C6H8P2 (space group P21/c, #14)
functional: HSE06+D3
mean distance from the P site to its 2 nearest neighbours: 1.798 Å